Computed values

r2SCAN meta-GGA gives an O atom (bonded to 3 In at 2.09 to 2.14 Å) in amorphous InGaO_x (In/Ga = 2/1) (melt-quench model no. 7, without defects) (remark: such values missed their lab check; a learned potential made the glass) a quadrupole coupling C_Q of ¹⁷O of 3.88 MHz and a field-gradient asymmetry η of 0.63. r2SCAN+rVV10//rev-vdW-DF2 gives Al(CH₃)I on η2-CuAl(001) with mixed Al/Cu termination (cell axes ordered b < c < a) (remark: the same calculation in rev-vdW-DF2 missed its lab check) a formation energy (against Al(s), CH4(g), HI(g) and H2(g)) of -1.50 eV. DFT (PBEsol) predicts that a random distribution of Re on the Ni sublattice of nickel monoaluminide (Pm3̄m) (concentration 24% on the nickel sublattice, 11.8 per 100 sites overall) has a typical distance from Re to the nearest Re of 2.96 Å, a typical distance from Re to the nearest Ni of 2.88 Å, a typical distance from Re to the nearest Al of 2.53 Å, a typical distance from Ni to the nearest Ni of 2.83 Å, a typical distance from Ni to the nearest Al of 2.47 Å and a typical distance from Al to the nearest Al of 2.82 Å. DD-RSH-CAM gives Ruᵢ in Al₈SbAs₇ (F4̄3m) (alloy with an ordered atomic arrangement) (remark: a lower state may be missing; this method missed its lab check on levels) a zero phonon line (electron capture at charge +1) of 1.05 eV, a relaxation energy (electron capture at charge +1) of 0.16 eV, a mean phonon energy (electron capture at charge +1) of 34 meV, a lower bound on the Huang Rhys factor (electron capture at charge +1) of 4.7, a classical barrier to nonradiative capture (electron capture at charge +1) of 1.24 eV and an emission peak if radiative (electron capture at charge +1) of 0.89 eV. G0W0@ωB97X-D3(BJ)//ωB97X-D3(BJ) gives gaseous MoCp(allyl) (name: (allyl)(cyclopentadienyl)molybdenum) (remark: not checked against measurements; a ground state's spin is unsure) a binding energy of occupied level 19 (counted from the highest, with levels of like energy grouped) of 24.1 eV and a binding energy of occupied level 20 (counted from the highest, with levels of like energy grouped) of 27.0 eV. RPBE//rev-vdW-DF2 predicts that the reaction CH3CH2OH* → CH3CH2O* + H* on Ir(111) precovered with 1.9 (MeCp) per nm² (1.61 nm² cell) (remark: it binds differently on the clean surface; the clean surface's cell may differ in width) has an energy of the transition state less that on the clean surface, both relative to the gas of 0.26 eV. DD-PBE0 on r2SCAN geometries gives an extra Ir atom in amorphous GeSe2 (charge -1, Fermi level at mid-gap, mean over cells' lowest sites) (remark: not checked against measurements; a learned potential made the glass; the guest binds to a flaw of the glass in some cells) a solution energy (against a free Ir atom) of -7.25 eV. rev-vdW-DF2//r2SCAN+rVV10 predicts that the reaction O-H* + GaMe3 → O-GaMe2* + CH4 (first ligand exchange) on hydroxylated monoclinic-phase HfO₂(1̄11) slab with 2.3 on-top OH, 2.3 bridging OH and 2.3 H₂O per nm² (1.31 nm² simulation cell) (remark: r2SCAN+rVV10 missed its lab check on barriers) has a transition-state energy (relative to the separated reactants) of -0.16 eV and a reverse barrier (from the adsorbed products) of 1.89 eV. rev-vdW-DF2//r2SCAN+rVV10 gives a neutral Al atom on Si's site in clean Si(001)-2×1 at an in-plane strain of −1.5% (2.29 nm² simulation cell) (remark: r2SCAN+rVV10 missed its lab check; includes a rearrangement of the surface; may include the trapping of the dopant's carrier) a segregation energy from the ninth atomic layer to the second atomic layer (negative if favourable) of -0.54 eV, a segregation energy from the ninth atomic layer to the third atomic layer (under a dimer row) (negative if favourable) of -0.63 eV and a segregation energy from the ninth atomic layer to the fourth atomic layer (under a dimer row) (negative if favourable) of -0.17 eV. HSE06 hybrid DFT predicts that an O vacancy with 2 of its neighboring O swapped for 2 N, near the a-HfO₂/a-In₂O₃ interface (at a depth of 1.0 Å in amorphous HfO₂ from interface 1) (remark: one site in one model; one charge is only metastable; involves a charge at which two N have bonded as N2 or its anion; the defect moves or rebonds away from this site; an unsure charge correction; its depth differs with its charge; this method missed its lab check) has a transition level above valence band of amorphous In2O3 (+6/+5) of 2.21 eV. r2SCAN meta-GGA predicts that the Nᵢ–Nᵢ pair in aluminum nitride (charge +2, Cs symmetry, local vibrational mode: the 3rd highest of 4, mainly a stretch of N-N) has an isotope shift of the harmonic wavenumber (¹⁵N in place of ¹⁴N at both of the defect's N) of -20.5 cm-1 and an isotope shift of the harmonic wavenumber (¹⁵N in place of ¹⁴N at an N 1.37 Å from the defect's N) of -14.6 cm-1. B3LYP-D4/C-PCM gives the first transition state in the aqueous acid hydrolysis of the Si-O bond of Si(OH)₂F-OSi(OH)₃ (a cluster model of SiO₂) with H₃O⁺ (4 further explicit waters, etchant at 1 mol/L, associative path; at this point: Si-O forms) a Si-O distance (bond to the leaving group) of 1.621 Å, a magnitude of the imaginary frequency of 163 cm-1, a Si-O distance (forming bond) of 2.281 Å and an angle between the forming bond and the bond to the leaving group of 81 degrees.